Computed values

Formula, Case, Functional, Remark, Hf–O separation at the saddle point for the bond that forms [Å], O–Al separation at the saddle point for the bond that forms [Å], d_TS(Hf–O) of the bond cleaved in the reaction [Å], Lower bound for the imaginary normal-mode frequency of the first-order saddle point [cm-1]
amorphous Al2O3 with 7.2 F per nm², "reaction Hf(OtBu)4 → Hf(OtBu)3* + OtBu* (Hf(OtBu)4 = tetrakis(tert-butoxo)hafnium), 2.22 nm² cell", r2SCAN+rVV10, an unconfirmed saddle; one patch of a glass that a learned potential made; the slab has a lower form, 2.13, 1.75, 2.63, 39